With RPBE ΔSCF on r2SCAN+rVV10 geometries, we obtain for a surface Mo atom (bonded to 10 Mo, and to Cl and Si of the adsorbate; 0.1 Å above the adsorbate-free surface's top heavy atom) beside intact adsorbed SiH2Cl2 on adsorbate-free Mo(110) (coverage 0.89 per nm²) (remark: its lab check passed, but had no case like this; at best metastable, as a reacted form is lower) a core-level Mo 3d5/2 binding energy (from the Fermi level, calibrated to one measured line) of 227.78 eV and a core-level Mo 3d5/2 binding-energy shift (relative to the substrate's own line) of -0.12 eV.